interstitial H in amorphous In-Zn-O with an In/Zn atomic ratio of 1/5, charge +1, as a hydroxyl whose O is bonded to Zn at 1.97 Å, Zn at 2.05 Å, Zn at 2.09 Å, with the next O 2.07 Å from H by r2SCAN (remark: a learned potential made the glass; this method's wavenumbers just missed their lab check) -> O-H stretching mode frequency (harmonic) 3618 1/cm, O–H bond distance 0.969 Å, Bader charge of H 0.57 e
interstitial H in amorphous In-Zn oxide (In:Zn = 1:3), charge -1, as a hydroxyl whose O is bonded to Zn at 2.04 Å, Zn at 2.10 Å, Zn at 2.15 Å, In at 2.63 Å, with the next O 1.76 Å from H by r2SCAN (remark: a learned potential made the glass; this method's wavenumbers just missed their lab check) -> O-H stretching mode frequency (harmonic) 3281 1/cm, O–H bond distance 0.988 Å, Bader charge of H 0.58 e
H_i in low-density a-InGaZnO₄ (ρ = 5.53 g/cm³), charge -1, as a hydroxyl whose O is bonded to Zn at 1.94 Å, Ga at 2.02 Å, with the next O 2.24 Å from H by r2SCAN (remark: a learned potential made the glass; this method's wavenumbers just missed their lab check) -> O-H stretching mode frequency (harmonic) 3760 1/cm, O–H bond distance 0.964 Å, Bader charge of H 0.56 e
interstitial H in amorphous Ga-Zn-O with an Ga/Zn atomic ratio of 1/1, charge -1, as a hydroxyl whose O is bonded to Ga at 1.99 Å, Zn at 1.99 Å, Zn at 2.19 Å, with the next O 1.72 Å from H by r2SCAN (remark: a learned potential made the glass; this method's wavenumbers just missed their lab check) -> O-H stretching mode frequency (harmonic) 3326 1/cm, O–H bond distance 0.984 Å, Bader charge of H 0.61 e
interstitial hydrogen in amorphous indium gallium zinc oxide (In:Ga:Zn = 1:3:2), charge +1, as a hydroxyl whose O is bonded to Ga at 1.92 Å, In at 2.18 Å, with the next O 2.0 Å from H by r2SCAN (remark: a learned potential made the glass; this method's wavenumbers just missed their lab check) -> O-H stretching mode frequency (harmonic) 3454 1/cm, O–H bond distance 0.980 Å, Bader charge of H 0.61 e
interstitial H in amorphous Ga-Zn-O with an Ga/Zn atomic ratio of 5/1, charge +1, as a hydroxyl whose O is bonded to Ga at 1.85 Å, Zn at 2.12 Å, with the next O 1.83 Å from H by r2SCAN (remark: a learned potential made the glass; this method's wavenumbers just missed their lab check) -> O-H stretching mode frequency (harmonic) 3379 1/cm, O–H bond distance 0.982 Å, Bader charge of H 0.62 e
interstitial H in amorphous In-Ga-Zn oxide (In:Ga:Zn = 1:1:2), charge +1, as a hydroxyl whose O is bonded to Zn at 2.01 Å, Zn at 2.08 Å, In at 2.36 Å, with the next O 2.63 Å from H by r2SCAN (remark: a learned potential made the glass; this method's wavenumbers just missed their lab check) -> O-H stretching mode frequency (harmonic) 3682 1/cm, O–H bond distance 0.970 Å, Bader charge of H 0.58 e
interstitial hydrogen in amorphous indium gallium zinc oxide (In:Ga:Zn = 4:2:3), charge +1, as a hydroxyl whose O is bonded to Zn at 2.02 Å, Zn at 2.03 Å, In at 2.45 Å, with the next O 2.06 Å from H by r2SCAN (remark: a learned potential made the glass; this method's wavenumbers just missed their lab check) -> O-H stretching mode frequency (harmonic) 3563 1/cm, O–H bond distance 0.973 Å, Bader charge of H 0.55 e